Crystal, Space group, System, Theory, Remark, Formation energy [eV per atom], experiment
In₂La₂OSc₂, "I4/mmm, no. 139", -, DFT-r2SCAN, -, -1.39, -
Ba₃CoCu₂La₆, "P3̄1m, no. 162", "33% unlike-species pairs, P3̄1m ordering", MACE-MPA-0 (machine-learned potential), -, 0.02, -
K2CaI4, I4/mmm, -, DFT (LDA), doubtful: it includes the strain energy of another functional's geometry, -1.74, -
PbMg2S3, P3m1, -, r2SCAN+rVV10, -, -1.24, -
NbS₂ (niobium disulfide), "C2/m, no. 12", -, SevenNet-l3i5 (machine-learned potential), doubtful: it includes the strain energy of another functional's geometry, -0.97, "NbS2 (phase not stated): formation enthalpy = -356 kJ/mol, or -1.23 eV/atom (298.15 K)"
ZnB₂O₄ (zinc metaborate), "I4/m, no. 87", -, DFT-r2SCAN, -, -2.17, -
BaYPd4, F-43m, -, DFT (LDA), doubtful: it includes the strain energy of another functional's geometry, -0.60, -
AlAsIn₂Sb₂, "Cm, no. 8", -, DFT-HSE06, doubtful: it includes the strain energy of another functional's geometry, -0.30, -
cubic rubidium cadmium fluoride, -, -, PET-MAD-S 1.6+D3(BJ) (machine-learned potential), -, -2.76, -
AgBiSr₂, "P4/mmm, no. 123", relaxed from P4/mmm polymorph 1, RPA@r2SCAN, -, -0.57, -
Ce2GeCl2, P-3m1, -, MS1, doubtful: it includes the strain energy of another functional's geometry, -1.66, -
InGa6P3Sb4, R3m, -, DFT (LDA), doubtful: it includes the strain energy of another functional's geometry, -0.13, -